{"formula": "gaseous MnMe(CO)4⁺", "case": "quartet, cation of: tetracarbonyl(methyl)manganese", "xc": "B2GP-PLYP-D3(BJ)//ωB97X-D3(BJ)", "remark": "a ground state's spin is unsure", "ΔE_elec (doublet − quartet) [eV]": -0.15, "ΔE_elec(sextet − quartet) [eV]": 0.01}
{"formula": "gaseous Re(O)Me⁺", "case": "quartet, cation of: methyloxorhenium", "xc": "ωB97M-V//ωB97X-D3(BJ)", "remark": "the doublet is spin-contaminated, so the true gap may differ much; a ground state's spin is unsure", "ΔE_elec (doublet − quartet) [eV]": 0.14}
{"formula": "gaseous ReCl4", "case": "name: rhenium tetrachloride", "xc": "ωB97M-V//ωB97X-D3(BJ)", "ΔE_elec (doublet − quartet) [eV]": 0.18}
{"formula": "gaseous TiCl(NH3)", "case": "name: amminechlorotitanium", "xc": "r²SCAN-D4//ωB97X-D3(BJ)", "remark": "a ground state's spin is unsure", "ΔE_elec (doublet − quartet) [eV]": 0.36}
{"formula": "gaseous TaEt⁻", "case": "quartet, anion of: ethyltantalum", "xc": "r²SCAN-D4//ωB97X-D3(BJ)", "remark": "the doublet is spin-contaminated, so the true gap may differ much", "ΔE_elec (doublet − quartet) [eV]": 0.27}
{"formula": "gaseous WCpH2", "case": "name: (cyclopentadienyl)dihydridotungsten", "xc": "r²SCAN-D4//ωB97X-D3(BJ)", "remark": "a ground state's spin is unsure", "ΔE_elec (doublet − quartet) [eV]": 0.02}
{"formula": "gaseous Nb(OEt)2", "case": "name: diethoxoniobium", "xc": "B2GP-PLYP-D3(BJ)//ωB97X-D3(BJ)", "remark": "the doublet is spin-contaminated, so the true gap may differ much", "ΔE_elec (doublet − quartet) [eV]": 0.49}
{"formula": "gaseous Co(NH2)(chd)⁻", "case": "quartet, anion of: amido(1,3-cyclohexadiene)cobalt", "xc": "r²SCAN-D4//ωB97X-D3(BJ)", "remark": "the doublet is spin-contaminated, so the true gap may differ much; a ground state's spin is unsure", "ΔE_elec (doublet − quartet) [eV]": -0.33}